{"formula": "aqueous cleavage of the Si-H bond of SiH(SiH3)2-H (a cluster model of silicon) by HF2⁻ with NH4⁺", "case": "3 further explicit waters, etchant at 1 mol/L, its parts already together, associative path", "xc": "r²SCAN-D4/SMD//B3LYP-D4", "remark": "this method missed its lab check", "activation free energy at 25 °C (largest rise from the reactants or any earlier minimum) [kJ mol⁻¹]": 75.0, "lg(k/s⁻¹) per bond from Eyring theory at 25 °C and c(preassociated etchant) = 1 mol/L": -0.4}
{"formula": "c-BN", "case": "Al in an interstitial position, charge +3, no free-carrier scattering", "xc": "PBEsol (partly with r²SCAN force constants) + T-matrix and Boltzmann transport", "remark": "the same calculation in r2SCAN missed its lab check on dopants that give free carriers; the defect's scattering is probably a little low", "defect density threshold for 10% suppression of κ_ph at T = 300 K [cm^-3]": 2.4e+18, "defect density threshold for 50% suppression of κ_ph at T = 300 K [cm^-3]": 3.6e+19}
{"formula": "gaseous Ni(CO)3(NH3)", "case": "name: amminetricarbonylnickel", "xc": "PBE0-D3(BJ)//ωB97X-D3(BJ)", "remark": "not checked against measurements; the double hybrid and the other functionals disagree", "vertical ionisation energy (VIE) [eV]": 7.47, "AIE [eV]": 6.95}
{"formula": "hydroxylated α-Al2O3(0001), with 15.3 bridging OH per nm²", "case": "loss peak (mostly the O-H stretch of OH bonded to two Al; the lower in wavenumber of 2 such) in the infrared difference spectrum (after less before, reacting groups only, field normal to the surface, 20 cm-1 line width) of the step O-H* + MoOCl4 → O-MoOCl3* + HCl, 1.4 nm² cell", "xc": "r²SCAN+rVV10", "remark": "such values missed their lab check in r2SCAN+rVV10; the product may have lower forms", "harmonic vibrational frequency [cm^-1]": 3806}
{"formula": "HfO2 (polar orthorhombic, No. 29) doped with Sc on 3.12% of cation sites and H on 1.56% of anion sites", "case": "stress-free, one quasi-random Hf31ScO63H cell, single domain, axis 1 the long one and 3 along the polarization as counted from fluorite", "xc": "HSE06", "remark": "not checked against measurements", "stiffness tensor element c44 [GPa]": 97, "stiffness tensor element c55 [GPa]": 91, "stiffness tensor element c66 [GPa]": 132}
{"formula": "trisilylamine adsorbed on hydroxylated bixbyite Y2O3(111), with 3.1 bridging OH per nm²", "case": "coverage 0.52 per nm², intact", "xc": "RPBE-D3//r²SCAN+rVV10", "remark": "not checked against measurements", "binding energy to the surface (negative if bound) [eV]": -1.15}
{"formula": "gas-phase ligand exchange between CoCl2 and AlH3 to form CoHCl and AlH2Cl", "xc": "ωB97M-V//ωB97X-D3(BJ)", "remark": "not checked against measurements", "Δ_rH(298 K) [kJ mol⁻¹]": -7.1, "Gibbs free energy of reaction at 100 °C and 1 bar [kJ mol⁻¹]": -14.7, "Gibbs free energy of reaction at 200 °C and 1 bar [kJ mol⁻¹]": -17.4, "Gibbs free energy of reaction at 300 °C and 1 bar [kJ mol⁻¹]": -20.3, "Gibbs free energy of reaction at 400 °C and 1 bar [kJ mol⁻¹]": -23.3}
{"formula": "cleavage of the YBr–O bond in gas-phase YOBr", "xc": "B2GP-PLYP-D3(BJ)//ωB97X-D3(BJ)", "remark": "not checked against measurements", "bond dissociation energy at 0 K [eV]": 6.68}
{"formula": "Ir", "sg": "Fm-3m", "case": "in shear on (111) along [11-2], other stresses relaxed", "xc": "r2SCAN", "stiffness of the softest long-wavelength acoustic mode at a shear strain of 7% [GPa]": 148.0, "stiffness of the softest long-wavelength acoustic mode at a shear strain of 10.5% [GPa]": 96.5}
{"formula": "gas-phase dissociative electron attachment e⁻ + SiHMe3 → SiMe3⁻ + H", "xc": "r²SCAN-D4//ωB97X-D3(BJ)", "remark": "not checked against measurements", "thermochemical threshold E_th(0 K) [eV]": 3.12}
{"formula": "gas-phase dissociation SnMe3(acac)⁻ → SnMe3 + acac⁻", "case": "acac: acetylacetonato", "xc": "ωB97M-V//ωB97X-D3(BJ)", "remark": "not checked against measurements", "D(0 K) [eV]": 0.76}
{"formula": "gaseous SbClBr2⁻", "case": "doublet, anion of: dibromochloroantimony", "xc": "ωB97X-D3(BJ)", "internuclear separation R(Sb–Cl) [Å]": 2.364, "antimony–bromine distance (centre to ligand) [Å]": 2.733, "bond angle ∠(Br–Sb–Br) [deg]": 179, "bond angle ∠(Br–Sb–Cl) [deg]": 91}
{"formula": "gas-phase reaction Co(CO)4 → Co(CO)3 + CO", "xc": "rev-vdW-DF2//PBE0-D3(BJ)", "remark": "the same calculation in ωB97M-V missed its lab check", "Δ_rH(298 K) [kJ mol⁻¹]": 159.7}
{"formula": "beta-Si3N4", "case": "Nb on the Si site, in its lowest form at each charge", "xc": "HSE06", "remark": "not checked against measurements", "relaxation volume (charge state -1, electron reservoir at the VBM) [Å^3]": 11.8, "relaxation volume in charge state -1 with the Fermi level at the conduction band minimum [Å^3]": 9.6}
{"formula": "monoclinic HfO2(010) between TiN(001) electrodes", "case": "O atom (bonded to 3 Hf at 2.10 to 2.21 Å and 1 Ti at 2.23 Å; 2.1 Å into the monoclinic HfO2(010) from the electrode's outer plane) in a stack", "xc": "LAK ΔSCF on r²SCAN geometries", "remark": "atoms' shifts narrowly missed their lab check; one small model of the interface; the stack has a lower, rebuilt form; the oxide's binding energies are probably too high", "BE(O 1s) from the Fermi level after calibration against a single measured line [eV]": 531.60}
{"formula": "gaseous YI2(OH)", "case": "name: hydroxodiiodoyttrium", "xc": "binary-encounter-Bethe (BEB) theory on Hartree-Fock orbitals with an ωB97M-V threshold", "remark": "not checked against measurements; Hartree-Fock's electronic state may differ from DFT's", "total electron-impact ionization cross section at 10 eV [Å²]": 0.130, "total electron-impact ionization cross section at 12 eV [Å²]": 1.97, "total electron-impact ionization cross section at 15 eV [Å²]": 5.18, "total electron-impact ionization cross section at 20 eV [Å²]": 9.27, "total electron-impact ionization cross section at 30 eV [Å²]": 13.7, "total electron-impact ionization cross section at 50 eV [Å²]": 16.2}